First-principles data

| Crystal | Space group | Theory | Remark | Pugh ratio (K/G) | Longitudinal sound velocity vL [km s⁻¹] | Shear sound velocity [km s⁻¹] | Average sound velocity [km s⁻¹] | θD [K] | Lower limit of lattice thermal conductivity [W m⁻¹ K⁻¹] |
|---|---|---|---|---|---|---|---|---|---|
| SrCaMgAg | F-43m, #216 | r2SCAN | metallic, and in good metals electrons carry most of the heat | 2.71 | 3.37 | 1.67 | 1.88 | 179 | 0.38 |
| LaMg10Pd2 | Fmmm, #69 | r2SCAN | metallic, and in good metals electrons carry most of the heat | 2.05 | 4.83 | 2.63 | 2.93 | 312 | 0.72 |
| AgVWO6 | P-31c, #163 | r2SCAN | - | 2.90 | 4.46 | 2.17 | 2.44 | 316 | 0.93 |
| Gd3CoNi | C2/m, #12 | r2SCAN | metallic, and in good metals electrons carry most of the heat | 2.36 | 3.06 | 1.59 | 1.78 | 186 | 0.43 |
| Sc3AsTe3 | P2_1/m, #11 | r²SCAN+rVV10 | - | 1.59 | 4.24 | 2.48 | 2.75 | 274 | 0.57 |
| Ag3Ge5P6 | I-43m, #217 | r2SCAN | - | 1.80 | 4.95 | 2.79 | 3.11 | 342 | 0.80 |
| Y2Pd9Sn | P4/mmm | r2SCAN | metallic, and in good metals electrons carry most of the heat | 2.51 | 4.65 | 2.37 | 2.66 | 309 | 0.80 |
| C7H4FeN3O2S2 | P-1 | r²SCAN+rVV10 | - | 2.59 | 3.10 | 1.56 | 1.75 | 226 | 0.65 |